First-principles data

Formula & Space group & Case & Functional & Remark & Mean change in bond length on relaxing from the ideal cut [%] & Largest distance between nuclei across the wire [Å] \\
\hline
MoP & P-6m2 & free-standing 0.95 nm diameter [2-1-10] nanowire, 16 atoms per repeat, as Mo8P8 & r²SCAN & magnetic here, unlike the bulk, perhaps spuriously & -1.2 & 8.9 \\
cubic scandium trialuminide & Pm-3m & freestanding NW (wire axis ∥ [100], D = 1.73 nm), wire stoichiometry Al42Sc14, 56 atoms in the 1D unit cell & r²SCAN & - & -0.5 & 16.3 \\